scandium disilicide [I4₁/amd, tetragonal], using the YSi₂ cell parameters; LDA; density of states within about 0.2 eV of the Fermi level 0.505 states/eV per atom
Ba₂RuRhGe₂ [P4̄m2, tetragonal]; PBEsol; density of states within about 0.2 eV of the Fermi level 0.593 states/eV per atom; shear modulus (Hill average) 21.79 GPa; Young's modulus (Hill average) 52.56 GPa; elastic constant C11 119.5 GPa; elastic constant C12 42.16 GPa; elastic constant C13 14.77 GPa
TiS [P-6m2], +2.25% shear strain between [1-100] and [0001]; r2SCAN; density of states within about 0.2 eV of the Fermi level 0.164 states/eV per atom; mean Fermi velocity 2.405 10⁵ m/s; energy relative to the unstrained cell 3.379 meV/atom; shear stress 3.239 GPa
NaCl-type indium monophosphide, uniaxial [111] strain of -0.75%; HSE06; density of states within about 0.2 eV of the Fermi level 0.441 states/eV per atom; mean Fermi velocity 7.690 10⁵ m/s; energy relative to the unstrained cell 0.276 meV/atom; uniaxial stress, positive in tension -0.654 GPa
AlNiP [P4/nmm, tetragonal]; optB86b-vdW; density of states within about 0.2 eV of the Fermi level 0.140 states/eV per atom
Pt₆AgSb [Fm3̄m, cubic]; SG4; density of states within about 0.2 eV of the Fermi level 0.741 states/eV per atom; shear modulus (Hill average) 61.46 GPa; Young's modulus (Hill average) 169.8 GPa; elastic constant C11 296.6 GPa; elastic constant C12 209.4 GPa; elastic constant C44 77.38 GPa
W2MoGeC4 [P3m1], +1% biaxial strain in the (11-20) plane, other dimensions held; AM05; density of states within about 0.2 eV of the Fermi level 0.530 states/eV per atom
Sc2TaNbGe2 [P-4m2]; HSE06; density of states within about 0.2 eV of the Fermi level 0.776 states/eV per atom
1T-palladium diselenide, +2% axial strain along [0001] at fixed cross-section; WC; density of states within about 0.2 eV of the Fermi level 0.412 states/eV per atom; mean Fermi velocity 4.854 10⁵ m/s
CSi₂ [C2/m, monoclinic]; PBEsol; density of states within about 0.2 eV of the Fermi level 0.217 states/eV per atom
TaMoAu₂ [Cmmm, orthorhombic], using the TaMoIr₂ cell parameters; r2SCAN; density of states within about 0.2 eV of the Fermi level 0.838 states/eV per atom; mean Fermi velocity 3.852 10⁵ m/s
Rh3PtGa2 [P2/m], +3% biaxial strain in the (001) plane, other dimensions held; TM; density of states within about 0.2 eV of the Fermi level 0.764 states/eV per atom
LuMo5 [P4/mmm], +1% uniaxial strain along [100]; HSE12+SOC; density of states within about 0.2 eV of the Fermi level 0.573 states/eV per atom; energy relative to the unstrained cell 1.614 meV/atom; uniaxial stress, positive in tension 3.100 GPa
Ti₄In₃ [P6/mmm, hexagonal]; MS0; density of states within about 0.2 eV of the Fermi level 0.488 states/eV per atom
CaMgAu2Si [I-4m2]; HSE06; density of states within about 0.2 eV of the Fermi level 0.431 states/eV per atom
hcp Ag [P63/mmc]; HSE12s; density of states within about 0.2 eV of the Fermi level 0.252 states/eV per atom; mean Fermi velocity 14.63 10⁵ m/s
Rh2Cu [I4/mmm], on the lattice of Au2Cu; HISS; density of states within about 0.2 eV of the Fermi level 0.620 states/eV per atom; mean Fermi velocity 5.484 10⁵ m/s
Au₅InSb [P4/mmm, tetragonal]; BEEF-vdW; density of states within about 0.2 eV of the Fermi level 0.340 states/eV per atom
Ca₂AgY [P4mm, tetragonal]; HISS+SOC; density of states within about 0.2 eV of the Fermi level 0.906 states/eV per atom; mean Fermi velocity 3.275 10⁵ m/s
NiGa [Cmcm], on the lattice of NbGa; LDA; density of states within about 0.2 eV of the Fermi level 0.761 states/eV per atom; mean Fermi velocity 4.739 10⁵ m/s
YCu₂Ge₂ [I4/mmm, tetragonal]; r2SCAN; density of states within about 0.2 eV of the Fermi level 0.216 states/eV per atom; Drude plasma energy (mean over directions) 4.757 eV; Drude plasma energy (in the basal plane) 4.917 eV; Drude plasma energy (along c) 4.420 eV; resistivity times mean free path, ρλ (mean over directions) 17.52 10⁻¹⁶ Ω m²; resistivity times mean free path, ρλ (in the basal plane) 17.75 10⁻¹⁶ Ω m²
NdScSi [I4/mmm, tetragonal]; r2SCAN; density of states within about 0.2 eV of the Fermi level 1.976 states/eV per atom; spin polarisation near the Fermi level 91.08 %; largest spin moment on one atom 3.470 μB
Zr₅Ru₃ [P4/mmm, tetragonal], uniaxial [110] strain of -2.25%; r2SCAN+SOC; density of states within about 0.2 eV of the Fermi level 0.641 states/eV per atom; energy relative to the unstrained cell 4.699 meV/atom; uniaxial stress, positive in tension -3.602 GPa
BaIrRhP2 [I-4m2]; LDA (VWN); density of states within about 0.2 eV of the Fermi level 0.560 states/eV per atom